Formula  Symmetry  System  Method  Remark  Result
bare rutile TiO2(110)  -  ordered monolayer of the sulfonic acid C18H38O3S (R-SO3H → RSO3* + H*, R = octadecyl, H* on a surface anion)  optB88-vdW on rev-vdW-DF2 geometries  this kind of calculation missed its lab check; sensitive to the slab's thickness; at one density or more, not every molecule is bonded to the surface; at one density or more, protons moved, so the layer isn't quite the equation's product  surface density that minimises the energy per adsorbed molecule (2.61, 3.49 and 5.23 compared) 2.61 molecules/nm²
reaction Rh(acac)(CO)2(g) + 9/2 chd(g) → Rh(s) + 9/2 C6H6(g) + 4 CO(g) + 2 H2(g) + 3 CH4(g)  -  acac: acetylacetonate, chd: 1,3-cyclohexadiene  ωB97M(2) with measured sublimation enthalpies  the same calculation in ωB97M-V missed its lab check  ΔH_rxn(298 K) -1.24 eV
bare (111)-oriented iridium surface  -  ordered monolayer of the alkyne C8H6 (R-C≡CH → RCC* + ½ H2, R = phenyl), 3.93 molecules per nm², 2 per cell  r2SCAN+rVV10 on rev-vdW-DF2 geometries  this kind of calculation missed its lab check; such changes were mostly too negative  work-function modification Δϕ due to the coating -2.37 eV
Mo  Im-3m  W-H pair (W on Mo's site and interstitial H), 108-site supercell, 5.30 Å apart, sharing no host neighbours, H beside 4 Mo  r2SCAN meta-GGA  -  change in total relaxation volume on association of the two defects 0.0 Å3; largest displacement among the host lattice atoms 0.07 Å; net Bader charge of tungsten -0.17 e; d_min(W-Mo) 2.72 Å; distance of the tungsten atom from its nominal lattice position 0.00 Å; net Bader charge of hydrogen -0.53 e
H3O⁺-assisted cleavage of the Si–O bond by H3PO4 in water for the Si(OSiH3)3-OSiH3 cluster model of SiO2  -  3 further explicit waters, etchant at 1 mol/L, its parts already together, associative path  PBE0-D3(BJ)/SMD//B3LYP-D4  this method missed its lab check  Gibbs free energy of activation ΔG‡ at 25 °C for the greatest climb from the reactants or any previously reached minimum 83.1 kJ mol⁻¹; decadic logarithm of the Eyring–Polanyi rate per bond in s⁻¹ at 25 °C with the pre-formed etchant complex at 1 mol dm⁻³ -1.8
HfC  Fm-3m  Os diffusion via vacancies, on Hf's site, paired with a vacancy of Hf  RPBE on r2SCAN geometries  the same calculation in r2SCAN missed its lab check; a lower path may be missing  activation energy for diffusion with a frozen-in vacancy concentration 3.75 eV
reaction Al(acac)Cl2* → Al(acac)Cl* + Cl* on Al-terminated NiAl(100)  -  acac: acetylacetonate  rev-vdW-DF2  -  Al–Cl distance in the transition state, breaking bond 3.37 Å; magnitude of the imaginary vibrational wavenumber at the saddle point, slab kept rigid 54 cm^-1; net QTAIM charge on the adsorbate in the transition state -2.63 e; ZPE correction to E_a,fwd -0.01 eV
wurtzite AlN with Y on 16.7% of the cation sites, with the dopants filling whole columns along c  -  stress-free, Al40Y8N48 cell, lowest unconstrained path found for polarization reversal in 48 formula units  DFT (PBEsol)  not checked against measurements  barrier height for polarization switching 74.2 meV per formula unit
a free-standing (10-10) film of 6 cation layers cut from wurtzite (P63mc) AlN  -  3×2 cell, bare, doped with 1 La for Al per 92 Å² cell, dopants in the middle layers  r2SCAN+rVV10  not checked against measurements; the k-mesh can miss a band edge  ionisation potential referenced to the higher of the two faces' vacuum levels 5.75 eV; ionisation energy I measured to the lower of the slab's two vacuum levels 5.64 eV; electron affinity of the surface with the higher vacuum level 2.71 eV; electron affinity (E_vac − E_C), lower-E_vac surface 2.60 eV; calculated energy band gap (counting any surface states) 3.05 eV
Ga-Zn-O in the amorphous phase (Ga:Zn at. ratio 2:1)  -  Ga atom (bonded to 5 O; 3.81 Å from the defect) at an O vacancy holding one H (charge +1; as H on metal; the missing O was bonded to 2 Ga and 1 Zn; nearest metals Ga at 1.6 Å, Zn at 1.9 Å, Ga at 2.1 Å, Zn at 3.4 Å and Zn at 3.7 Å)  LAK on r2SCAN geometries  such values missed their lab check; a learned potential made the glass  C_Q (e²qQ/h) of ⁷¹Ga 16.9 MHz
α-Al2O3  R-3c  pair made of a substitutional La impurity at the Al site and a substitutional Hf impurity at the Al site, charge +2, spin 1/2, about C1 symmetry, nucleus: O with 4 Al at 1.85 to 1.97 Å, 2.58 Å from the atom with the most spin  r2SCAN on HSE06 geometries  -  ¹⁷O quadrupole coupling constant 1.93 MHz; Voronoi spin population of the atom 0.034 electrons
a single Hf adatom on Al(110)  -  -  r2SCAN+rVV10  this method missed its lab check on metal adatoms; the adatom is metastable, as it's lower once it enters or rearranges the surface  adsorption energy referenced to the isolated gas-phase atom (negative if bound) -5.501 eV
amorphous In-Ga-Zn-O (In:Ga:Zn = 3:1:1)  -  O atom (bonded to 3 In and 1 Ga; to 2 In and 1 Ga without the defect; 3.15 Å from the defect) at interstitial H (charge -1; as a hydroxyl; nearest metals Zn at 2.3 Å, In at 2.4 Å, In at 2.5 Å, In at 3.0 Å and In at 3.2 Å)  r2SCAN meta-GGA  such values missed their lab check; a learned potential made the glass; it may ionize in a larger cell; metals trap two of the electrons, and in HSE06 such forms are almost never as stable as charge +1  ¹⁷O quadrupolar coupling constant C_Q 2.76 MHz; EFG asymmetry parameter η 0.05
monoclinic HfO2  -  pair made of a substitutional W impurity at the Hf site and a substitutional Mg impurity at the Hf site, charge -2, spin 1, about C1 symmetry, nucleus: Hf with 7 O at 2.04 to 2.25 Å, 3.42 Å from the atom with the most spin  HSE06 hybrid DFT  -  Voronoi spin population of the atom 0.006 electrons; atomic d spin population ρ_d (PAW sphere) 0.005 electrons
bare Co(0001) facet  -  reaction AlMe3 → AlMe2* + Me* (dissociative adsorption), 0.84 nm² cell  r2SCAN+rVV10  not checked against measurements; other bonds change too  energy of reaction, from isolated reactants to product -2.39 eV
α-cristobalite SiO2(101) with 4.9 single silanols per nm²  -  reaction Ta-O-H* + TiCl4 → Ta-O-TiCl3* + HCl (next cycle's ligand exchange; following O-H* + TaCl5 → O-TaCl4* + HCl and then O-TaCl4* + H2O → O-TaCl3(OH)* + HCl and then O-TaCl3(OH)* + H2O → O-TaCl2(OH)2* + HCl and then O-TaCl2(OH)2* + H2O → O-TaCl(OH)3* + HCl and then O-TaCl(OH)3* + H2O → O-Ta(OH)4* + HCl; the grafted Ta is bonded to one O and one OH of the surface), 1.63 nm² cell  rev-vdW-DF2//r2SCAN+rVV10  r2SCAN+rVV10 missed its lab check on barriers  reaction barrier with respect to the adsorbed initial state 0.81 eV; transition-state energy relative to the separated reactants -0.35 eV; activation barrier for the reverse reaction, starting from the adsorbed products 0.24 eV